Simulation summary

With r²SCAN+rVV10, we obtain for F-doped Mo(110)/bilayer graphene coincidence interface (one solute atom in 1.12 nm², cells matched 16:22 at the surfaces, in-plane twist 6.2°, graphene strains -0.1% and -2.6%) (remark: the same calculation in r2SCAN missed its lab check; an idealized interface, with no sites tried inside the graphene) a Rice-Wang ΔW_sep per solute, solute retained on the cleaved Mo surface (< 0 embrittling) of -1.42 eV and a segregation-induced change in ideal work of fracture per unit area, solute ending up on the Mo fracture surface of -0.20 J/m².

With RPBE//rev-vdW-DF2, we obtain for Ir(CH2CHCH2)(CO)3* dissociation into Ir(CO)3* and CH2CHCH2* on Ir(111) with 5.6 preadsorbed CO per nm² (1.61 nm² surface supercell) (remark: a bond is so stretched that an adsorbate may be little more than its pieces; a ligand is bound by another atom than usual; an adsorbed state may be short-lived; the barrier may be far too high, as the path may not begin at the reactant's lowest pose) an E_a from the adsorbed reactant of 1.46 eV.

Calculations on a regular Hf atom (as a self-trapping site) near the interface of amorphous HfO2 on amorphous In3GaZn2O8 (2.4 Å into the amorphous HfO2 from interface 1, at a site bonded to 6 O, Fermi level at the VBM of amorphous In3GaZn2O8) with HISS (remark: one site in one model; includes a wider rearrangement of the stack; not converged with the cell's size; not checked against measurements) yield a formation energy referenced to the neutral as-built site, charge state +2 of -1.83 eV.

Calculations on the reaction Mo(PF3)* → Mo* + PF3* on Mo/Si-terminated tetragonal MoSi2(110) with harmonic transition-state theory on optB88-vdW//rev-vdW-DF2 (remark: the same calculation in rev-vdW-DF2 missed its lab check on barriers; a ligand is bound by another atom than usual; the saddle has no imaginary mode on a rigid slab) yield a log10 k_fwd (s⁻¹) at 200 °C of 10.6, a log10 k_fwd (s⁻¹) at 300 °C of 10.9 and a log10 k_fwd (s⁻¹) at 400 °C of 11.2.